- alpha-quartz SiO2 [P3221], Au on Si's site, charge 0, spin 1/2, about C1 symmetry, nucleus: O with 1 Si at 1.65 Å and 1 Au at 1.89 Å, 3.69 Å from the atom with the most spin: hybrid DFT (HSE06) ¹⁷O isotropic hyperfine coupling constant -11.5 MHz, axial component of the ¹⁷O hyperfine tensor, (A∥ − A$_{iso}$)/2 -53.8 MHz, ∫(ρ↑ − ρ↓) dV over the atom's Voronoi cell 0.302 electrons, local s-channel spin population (PAW-sphere projection) 0.004 electrons, spin-up minus spin-down p occupation in the atom's PAW sphere 0.260 electrons
- InGaZnO$_{4}$ [P2/m], vacancy–Ga defect pair (V$_{Zn}$–Ga$_{Zn}$), Ga and Zn ordered in rows, charge 0, spin 1/2, about Cs symmetry, nucleus: O with 3 In at 2.22 Å, with the most spin: PBEsol on HSE06 geometries (remark: this charge is never the stable one) ¹⁷O isotropic hyperfine coupling constant -19.9 MHz, axial component of the ¹⁷O hyperfine tensor, (A∥ − A$_{iso}$)/2 -74.3 MHz, e²qQ/h for ¹⁷O -6.38 MHz, ∫(ρ↑ − ρ↓) dV over the atom's Voronoi cell 0.515 electrons